Calculated properties

Ca2InS4 [P-1] by r²SCAN → second-order elastic constant C24 4.6 GPa, second-order elastic constant C25 -0.1 GPa, second-order elastic constant C26 -1.0 GPa, second-order elastic constant C34 -0.2 GPa, second-order elastic constant C35 -0.4 GPa, second-order elastic constant C36 -0.7 GPa
HoNi2Ge2 [I4/mmm] by r²SCAN → second-order elastic constant C11 218 GPa, second-order elastic constant C12 70.9 GPa, second-order elastic constant C13 103 GPa, second-order elastic constant C33 205 GPa, second-order elastic constant C44 57.1 GPa, second-order elastic constant C66 40.8 GPa
Ba2MgPd2Al [Ibam] by r²SCAN+rVV10 → second-order elastic constant C44 14.5 GPa, second-order elastic constant C55 18.8 GPa, second-order elastic constant C66 14.8 GPa
V2WIr3 [P4/mmm] by r²SCAN → second-order elastic constant C11 604 GPa, second-order elastic constant C12 120 GPa, second-order elastic constant C13 223 GPa, second-order elastic constant C33 501 GPa, second-order elastic constant C44 179 GPa, second-order elastic constant C66 81.8 GPa
xenon fluoride nitrate (XeNO3F) [P21/c] by r²SCAN+rVV10 → second-order elastic constant C46 -0.3 GPa
Ca7GeN6 [Pbcn] by r²SCAN → second-order elastic constant C11 140 GPa, second-order elastic constant C12 36.0 GPa, second-order elastic constant C13 64.3 GPa, second-order elastic constant C22 178 GPa, second-order elastic constant C23 41.4 GPa, second-order elastic constant C33 154 GPa
molybdenum disulfide (MoS2) [P-6m2] by r²SCAN+rVV10 (remark: elastically unstable) → second-order elastic constant C11 212 GPa, second-order elastic constant C12 54.0 GPa, second-order elastic constant C13 5.1 GPa, second-order elastic constant C33 35.0 GPa, second-order elastic constant C44 -7.7 GPa
Ca2Ir2In3Ge [Cm] by r²SCAN → second-order elastic constant C44 61.7 GPa, second-order elastic constant C55 37.6 GPa, second-order elastic constant C66 31.7 GPa, second-order elastic constant C15 -2.6 GPa, second-order elastic constant C25 3.7 GPa, second-order elastic constant C35 -1.7 GPa
SrPt(PO4)2 [C2/c] by r²SCAN → second-order elastic constant C46 19.2 GPa
Ag2Ga3 [P-3m1] by r²SCAN (remark: elastically unstable) → second-order elastic constant C11 78.9 GPa, second-order elastic constant C12 82.0 GPa, second-order elastic constant C13 57.7 GPa, second-order elastic constant C33 83.0 GPa, second-order elastic constant C44 -2.3 GPa, second-order elastic constant C14 -6.1 GPa
SrRh2P4 [I4/mmm] by r²SCAN → second-order elastic constant C11 211 GPa, second-order elastic constant C12 87.0 GPa, second-order elastic constant C13 72.3 GPa, second-order elastic constant C33 239 GPa, second-order elastic constant C44 50.1 GPa, second-order elastic constant C66 39.3 GPa
FeNi2Zn [I4/mmm] by r²SCAN → second-order elastic constant C11 247 GPa, second-order elastic constant C12 126 GPa, second-order elastic constant C13 166 GPa, second-order elastic constant C33 240 GPa, second-order elastic constant C44 125 GPa, second-order elastic constant C66 109 GPa